Calculated properties

With PBEsol, we obtain for PtMnGe (P6_3/mmc, no. 194) (remark: without LO-TO splitting) a highest zone-center phonon frequency of 233 cm-1.
Calculations on Bi2In6Ti15As (Fmmm, no. 69) with PET-MAD-S 1.6 (machine-learned potential) yield a volume of 18.4 Å³/atom.
With PBEsol, we obtain for Sn2IrRhBa (I-4m2, no. 119) (+2.4% (100) biaxial strain, out-of-plane dimension fixed) a density of states within about 0.2 eV of the Fermi level of 0.450 states/eV per atom, an energy relative to the unstrained cell of 13.11 meV/atom and a mean in-plane stress, positive in tension of 3.493 GPa.
With LDA, we obtain for ReAg3Sc3Se8 (R-3m, no. 166) a theoretical band gap of 0.00 eV.